Computed values

Task: estimate the HSE06 result for barium strontium zinc silicide (BaSrZn2Si2) in P-3m1.
Answer: cell volume per atom 26 Å³/atom